## InTe in P63/mmc, ultrathin sheet, 2 layers
r2SCAN+D3(BJ) results
hole effective mass (harmonic mean over directions): 1.901 mₑ

## beta-quartz GeO2 in P6222
DFT-LDA results
remark: doubtful
hole effective mass (harmonic mean over directions): 3.407 mₑ

## La5YTa2O14 in C2/m
DFT (PBEsol) results
hole effective mass (harmonic mean over directions): 2.176 mₑ

## Sn2GeSe6 in C2/m
r2SCAN+D3(BJ) results
remark: doubtful: the gap is so narrow that the bands may be inverted
hole effective mass (harmonic mean over directions): 0.588 mₑ

## CsKMnH6 in F-43m
AM05 results
remark: doubtful
hole effective mass (harmonic mean over directions): 1.749 mₑ

## MoSSe in P63mc, ultrathin sheet, 3 layers
optB88-vdW results
remark: doubtful: the gap is so narrow that the bands may be inverted
hole effective mass (harmonic mean over directions): 1.108 mₑ

## Cs2AgInBr3Cl3 in Fmm2
DFT (PBEsol) results
remark: doubtful
hole effective mass (harmonic mean over directions): 0.494 mₑ

## Bi4SeS3Cl4 in Pm
DFT-LDA results
hole effective mass (harmonic mean over directions): 0.804 mₑ